Simulation summary

Within PBE, Ga2IrRuY2 (space group Pmn21, No. 31) is found to have a modulus of elasticity in shear of 24.3 GPa and an elastic modulus of 68 GPa. NaZn4As3 (space group R-3m) was studied in r²SCAN, where its modulus of elasticity in shear equals 30 GPa and its elastic modulus equals 75 GPa. Within PBE, Cu2Si2Y (space group I4/mmm, No. 139) is found to have a modulus of elasticity in shear of 73 GPa and an elastic modulus of 181 GPa. Within r2SCAN+rVV10, F8Sr2Th (space group I4/mmm, No. 139) (ISPIN = 1) is found to have a modulus of elasticity in shear of 23 GPa and an elastic modulus of 59 GPa. BiZr (space group P63/mmc, No. 194) was studied in r²SCAN, where its modulus of elasticity in shear equals 38 GPa and its elastic modulus equals 100 GPa. Within r²SCAN, CaLaN2Ni (space group Cmcm, No. 63) is found to have a modulus of elasticity in shear of 28 GPa and an elastic modulus of 76 GPa. S4Sc5Sn (space group R-3m, No. 166) (ISPIN = 1) was studied in PBE, where its modulus of elasticity in shear equals 48 GPa and its elastic modulus equals 123 GPa. Within PBE, AuZr2 (space group I4/mmm, No. 139) is found to have a modulus of elasticity in shear of 45 GPa and an elastic modulus of 119 GPa. AuCu3-type Sn3Y was studied in r²SCAN, where its modulus of elasticity in shear equals 14.2 GPa and its elastic modulus equals 40 GPa. Within PBE, cubic Laves phase CePt2 is found to have a modulus of elasticity in shear of 73.5 GPa and an elastic modulus of 190 GPa. CSc3Si (space group Pm-3m, No. 221) was studied in r²SCAN, where its modulus of elasticity in shear equals 94 GPa and its elastic modulus equals 221 GPa. Hg3Se4Tl2 (space group Pnma, No. 62) was studied in r2SCAN+rVV10, where its modulus of elasticity in shear equals 12 GPa and its elastic modulus equals 32 GPa.